Simulation summary

compound & space group & method & d(log moment)/d(log volume) & bulk modulus −V(∂P/∂V) [GPa] \\
\hline
VMnLa$_{2}$S$_{6}$ & #14 & r2SCAN meta-GGA & 0.31 & 78.0 \\
Au$_{3}$TiLa$_{2}$Ge$_{4}$ & #115 & r2SCAN meta-GGA & -0.27 & 101 \\
Mn$_{4}$Ta$_{5}$P$_{4}$ & #87 & r2SCAN meta-GGA & 3.03 & 205 \\
SrY$_{3}$B$_{4}$O$_{12}$ & #155 & r2SCAN meta-GGA & 0.16 & 110 \\
ZrGaBa$_{2}$Te$_{5}$ & #36 & r²SCAN+rVV10 & 1.05 & 33.1 \\
Ir$_{7}$Fe$_{5}$ & #65 & r2SCAN meta-GGA & 0.94 & 261 \\
CoRu3 & P-6m2 & r2SCAN meta-GGA & 1.76 & 289 \\
Sn$_{4}$RhFeCa$_{2}$ & #38 & r2SCAN meta-GGA & 0.88 & 63.0 \\